When Cd<sub>3</sub>HgSSe<sub>3</sub> in Amm2, orthorhombic is calculated with MACE-MPA-0 (machine-learned potential), the formation energy is -0.5 eV per atom.
When CdHg<sub>4</sub>La in P4/mmm, tetragonal is calculated with PET-OMAD-S (machine-learned potential), the formation energy is -0.3 eV per atom.
When Na<sub>2</sub>NbO<sub>4</sub>Tl in I-42m, tetragonal is calculated with DFT-LDA, the formation energy is -2.2 eV per atom.
When ordered CdS<sub>0.75</sub>Se<sub>0.25</sub> in I4/mmm, tetragonal is calculated with PET-MAD-S 1.6 (machine-learned potential), the formation energy is -0.7 eV per atom.
We ran PET-MAD-S 1.6+D3(BJ) (machine-learned potential) on CsRbLi4P2 in Pmm2 and found that its formation energy is -0.7 eV per atom.
We ran optPBE-vdW on NbSn2PtTe8 in P2/m and found that its formation energy is -0.2 eV per atom.
We ran DFT (PBEsol) on Cd2SnSiP4 in I-42m and found that its formation energy is -0.1 eV per atom.
We ran r²SCAN+D3(BJ) on Nb3SeS5 in R3 and found that its formation energy is -1.2 eV per atom.
We ran HSE06 hybrid DFT on B<sub>2</sub>Ba<sub>2</sub>CaS<sub>5</sub>Se in Cm, monoclinic and found that its formation energy is -1.5 eV per atom.
We ran rVV10 on Bi3SbSe6 in R3m and found that its formation energy is -0.3 eV per atom.
When S<sub>2</sub>Sc<sub>3</sub>Se in Immm, orthorhombic is calculated with r2SCAN meta-GGA, the formation energy is -2.0 eV per atom.
We ran DFT (PBEsol) on ordered Cd<sub>0.4</sub>Zn<sub>0.6</sub>O in Imm2, orthorhombic and found that its formation energy is -1.3 eV per atom.
We ran r2SCAN meta-GGA on Cs<sub>2</sub>IKO in P4/mmm, tetragonal and found that its formation energy is -1.4 eV per atom.
We ran SOGGA11 on BiLiSr in P6<sub>3</sub>/mmc, hexagonal and found that its formation energy is -1.0 eV per atom.
When AuCsTe in Cmcm, orthorhombic is calculated with r²SCAN+rVV10, the formation energy is -0.8 eV per atom.
When CdMgPtSb in F-43m, cubic is calculated with DFT (PBEsol), the formation energy is -0.1 eV per atom.
We ran optB88-vdW on Pb2NiN2 in Fmmm (remark: doubtful: it includes the strain energy of another functional's geometry) and found that its formation energy is 0.4 eV per atom.
We ran DFT-LDA on SnTe<sub>4</sub>Zn<sub>2</sub> in I-4, tetragonal and found that its formation energy is -0.3 eV per atom.
When ordered Mg<sub>0.75</sub>Cd<sub>0.125</sub>Zn<sub>0.125</sub> in I4/mmm, tetragonal is calculated with r2SCAN meta-GGA, the formation energy is 0.0 eV per atom.
We ran SCAN+rVV10 on RaAu2Cl6 in Immm and found that its formation energy is -1.2 eV per atom.
When PtS<sub>3</sub>TeZr in P3m1, trigonal is calculated with rVV10, the formation energy is -0.8 eV per atom.
When AlBiO<sub>4</sub> in Cmmm, orthorhombic is calculated with RPA@r²SCAN, the formation energy is -1.9 eV per atom.
We ran SevenNet-l3i5 (machine-learned potential) on cerium oxytelluride in P-3m1, trigonal and found that its formation energy is -2.8 eV per atom.
When Pb5STe4 in R3m is calculated with PET-OMat-S (machine-learned potential) (remark: doubtful: it relaxed to a cell whose proportions differ from the given one's by over 8%), the formation energy is -0.3 eV per atom.